monoclinic ZrO2 [P21/c], interstitial N, charge 0, spin 1/2, about C1 symmetry, nucleus: Zr with 7 O at 2.10 to 2.32 Å and 1 N at 2.20 Å, 2.2 Å from the atom with the most spin / HSE06 (remark: this charge is never the stable one; the isotropic part is numerically unsure by about 3 MHz; the isotropic part lacks core polarization) / isotropic ⁹¹Zr HFCC 5.28 MHz